Simulation summary

the columbium carbide(110) surface (F-43m) (thickness t = 8.5 Å) was studied in LDA (remark: doubtful: it includes the strain energy of another functional's geometry), where its surface energy equals 2.32 J m⁻². In the lab, NbC (Fm-3m) shows a mean surface energy of 2.35 J/m². the AgCoIr(100) surface (Imm2) (thickness t = 5.4 Å) was studied in GGA-PBEsol, where its surface energy equals 2.35 J m⁻². Within GGA-PBEsol, the (110) surface of rock-salt ScN (Fm-3m) (11.1 Å film) is found to have a surface energy of 2.96 J m⁻². The (0001) surface of Si3As3N (P63/m) (3.8 Å film) was studied in PET-MAD-S 1.6 (machine-learned potential), where its surface energy equals 0.09 J m⁻². the Al2CTe(11-20) surface (R3m) (thickness t = 9.0 Å) was studied in LDA (remark: doubtful: it includes the strain energy of another functional's geometry), where its surface energy equals 0.67 J m⁻². Within SevenNet-0 (machine-learned potential), the FeB-type titanium monosilicide(001) surface (Pnma) (thickness t = 10.0 Å) is found to have a surface energy of 1.97 J m⁻². Within r2SCAN+D3(BJ)-ATM, the ordered Mg0.2Zn0.8O(110) surface (I4/mmm) (thickness t = 8.5 Å) (remark: doubtful: it includes the strain energy of another functional's geometry) is found to have a surface energy of 1.07 J m⁻². the TiSi2-type titanium digermanide(001) surface (thickness t = 8.7 Å) was studied in LDA (remark: doubtful: it includes the strain energy of another functional's geometry), where its surface energy equals 1.94 J m⁻².